Simulation summary

Formula & Space group & Method & Median energy of the optical transitions [eV] \\
\hline
ZnAlNO & Pca21 & mBEEF & 9.742 \\
Cu$_{2}$InAlS$_{4}$ & Fmm2 & DFT-HSE06 & 7.056 \\
rock-salt MgSe & Fm-3m & vdW-DF2 & 5.227 \\
BaSiS$_{3}$ & C2/m & DFT-r2SCAN & 7.205 \\
AgScO2 & C2/m & HISS & 8.094 \\
ordered Zr$_{0.75}$Ti$_{0.25}$O$_{2}$ & Pm & DFT-HSE06 & 9.641 \\
CsNa$_{2}$CuO$_{2}$ & Fmmm & MS1 & 6.165 \\
CdBiAsO5 & P-1 & DFT-HSE06 & 8.865 \\
Hg$_{2}$SiGeO$_{6}$ & R-3 & M08-HX & 14.85 \\
Ge$_{2}$Mg$_{2}$S$_{3}$Te & Cm & B3LYP & 4.688 \\
InSiO$_{3}$ & P-31m & DFT-HSE06 & 11.30 \\
In$_{4}$HfSn$_{2}$O$_{12}$ & P1 & DFT-HSE06 & 10.21 \\